Computed values

| formula | space group | case | functional | result |
|---|---|---|---|---|
| Ba3ZrSn2O9 | P4/mmm | (001) plane strained biaxially by +2.4%, remaining dimensions unchanged | SevenNet-0 (machine-learned potential) | E_strained − E_unstrained 16.95 meV/atom; average of the two in-plane principal stresses (tension taken as positive) 7.133 GPa |
| NiPt | P2 | under uniaxial strain of -1.6% in the [001] direction | MACE-MPA-0 (machine-learned potential) | E_strained − E_unstrained 2.409 meV/atom; uniaxial tensile stress (negative in compression) -3.533 GPa |
| ScAlO3 | R3c | (0001) plane strained biaxially by +3%, remaining dimensions unchanged | PBEsol | E_strained − E_unstrained 27.75 meV/atom; average of the two in-plane principal stresses (tension taken as positive) 14.72 GPa |
| HfZrSiGeO8 | I-4m2 | +3% strain along [110], no Poisson relaxation | PET-OMat-S (machine-learned potential) | E_strained − E_unstrained 8.008 meV/atom; uniaxial tensile stress (negative in compression) 7.182 GPa |
| HfTi2VO8 | Pmmm | under uniaxial strain of +2% in the [001] direction | MACE-MPA-0 (machine-learned potential) | E_strained − E_unstrained 4.732 meV/atom; uniaxial tensile stress (negative in compression) 6.652 GPa |
| tiemannite (HgSe) | - | (001) plane strained biaxially by +2.4%, remaining dimensions unchanged | PBEsol | E_strained − E_unstrained 10.38 meV/atom; average of the two in-plane principal stresses (tension taken as positive) 2.300 GPa |
| CsRbCl2 | P4/mmm | biaxially strained by -1% in the (001) plane | PBE | E_strained − E_unstrained 1.071 meV/atom; average of the two in-plane principal stresses (tension taken as positive) -0.406 GPa |
| ScInY2O6 | R3 | biaxially strained by -3% in the (10-10) plane | PBEsol | E_strained − E_unstrained 16.85 meV/atom; average of the two in-plane principal stresses (tension taken as positive) -6.688 GPa |
| AuNiPdSn | P3m1 | -1% biaxial strain in the (11-20) plane | PET-OMat-S (machine-learned potential) | E_strained − E_unstrained 1.096 meV/atom; average of the two in-plane principal stresses (tension taken as positive) -0.981 GPa |
| rocksalt BaTe | Fm-3m | +3.6% strain along [001], no Poisson relaxation | PBEsol | E_strained − E_unstrained 11.04 meV/atom; uniaxial tensile stress (negative in compression) 2.228 GPa |
| AlBN2 | P3m1 | +2.25% shear strain between [1-100] and [11-20] | PBE | E_strained − E_unstrained 1.644 meV/atom; shear stress σ_s 2.776 GPa |
| Ba2SnTiO6 | Fm-3m | -1% biaxial strain in the (001) plane | PET-OMAD-S (machine-learned potential) | E_strained − E_unstrained 2.636 meV/atom; average of the two in-plane principal stresses (tension taken as positive) -3.251 GPa |